First-principles data

Q: What does DFT (r2SCAN) give for neutral Si on the Sn site (4-fold site) in Sn₃Ge₂SiN₈ (Cm, #8) (calculated in a cell of 28 atoms)?
A: The computed largest eigenvalue gap in the neighborhood of the Fermi level is 1.005 eV and the computed ε(lowest unoccupied) − ε(highest occupied) is 1.005 eV.

Task: estimate the hybrid DFT (HSE06) result for AuAgS₄ (P2/c, #13).
Answer: computed largest eigenvalue gap in the neighborhood of the Fermi level 1.043 eV and computed ε(lowest unoccupied) − ε(highest occupied) 1.043 eV

Task: estimate the DD-RSH-CAM result for a neutral O vacancy (site 2 of 3) in BaZrSiO₅ (C2/c, #15) (calculated in a cell of 32 atoms).
Answer: computed largest eigenvalue gap in the neighborhood of the Fermi level 4.500 eV and computed ε(lowest unoccupied) − ε(highest occupied) 4.500 eV

Q: What does AM05 give for Li₂TlBiCl₆ (R-3, #148)?
A: The computed largest eigenvalue gap in the neighborhood of the Fermi level is 3.403 eV and the computed ε(lowest unoccupied) − ε(highest occupied) is 3.403 eV.